Crystal  Space group  Functional  Remark  Average band velocity magnitude at EF [10⁵ m/s]
Y2RuNi  P4/mmm, tetragonal  rev-vdW-DF2  doubtful  4.009